Simulation summary

Crystal  Symmetry  System  Functional  Volumetric change [%]
NaMo6Se8  R-3  at 8 GPa  DFT (PBEsol)  -10.05
rhombohedral Na₂Mn₃VO₈  R3̄m  external pressure of 8 GPa  DFT (PBEsol)  -5.005
stannite copper cadmium tin selenide  I4̄2m  external pressure of 1 GPa  DFT (r2SCAN)  -1.561
tetragonal HfZrCN  P4/mmm  external pressure of 1.5 GPa  DFT (PBEsol)  -0.563
tetragonal Pb₂BiTaO₆  P4/mmm  external pressure of 9 GPa  DFT (PBE)  -6.903
rhombohedral PdAuAgBi  R3̄m  external pressure of 10 GPa  DFT (PBE)  -7.824
TlGaBi2  P4/mmm  at 6 GPa  DFT (PBE)  -11.02
CuAu-ordered copper indium diselenide  -  external pressure of 2 GPa  DFT (PBEsol)  -2.892
Ti6GaPb  P-6m2  at 2 GPa  DFT (PBE)  -1.705
rhombohedral ScInN₂  R3̄m  external pressure of 8 GPa  DFT (PBEsol)  -3.689
trigonal Pb₂Si₄CGe₅  P3m1  external pressure of 1.5 GPa  r²SCAN+rVV10  -2.733
LiBiO3  R-3c  at 5 GPa  DFT (r2SCAN)  -3.671
hexagonal BaSrZr₂S₆  P6̄m2  external pressure of 4 GPa  DFT (PBE)  -7.613
tetragonal K₃NaCu₄Mo₄N₈  I4̄m2  external pressure of 4.5 GPa  DFT (PBE)  -6.179
rutile magnesium fluoride  -  external pressure of 7.5 GPa  DFT (r2SCAN)  -5.815
hexagonal GaBNAs  P6̄m2  external pressure of 0.5 GPa  r²SCAN+D3(BJ)  -2.521
rhombohedral In₂AlGaO₆  R3  external pressure of 3 GPa  DFT (PBEsol)  -1.652
trigonal In₂AlP₂As  P3m1  external pressure of 1 GPa  DFT (PBE)  -1.547
In3GaTeSe3  P3m1  at 2 GPa  PBE+D3(BJ)  -6.019
MgCdTe2  P3m1  at 2 GPa  DFT (PBEsol)  -4.548
tetragonal GeSb₂Te₄ (GST124)  I4̄m2  external pressure of 0.5 GPa  DFT (r2SCAN)  -1.092
rhombohedral AlB₅N₆  R3  external pressure of 2 GPa  DFT (PBEsol)  -0.590
tetragonal BaNi2As2  I4/mmm  at 1.5 GPa  DFT (PBE)  -2.237
rhombohedral Cd₄MnSe₅  R3m  external pressure of 1 GPa  DFT (PBEsol)  -1.790